First-principles data

- monoclinic Y3NiRh (P21/m, monoclinic): r2SCAN width of the hyperbolic frequency range 0.00 eV, mean imaginary part of the interband dielectric function from 800 to 2500 nm 35